Calculated properties

| formula | theory | mean Co Bader volume [Å³] | mean Sb Bader volume [Å³] | mean S Bader volume [Å³] |
|---|---|---|---|---|
| costibite (cobalt sulfoantimonide) | r²SCAN | 11.4 | 20.6 | 19.1 |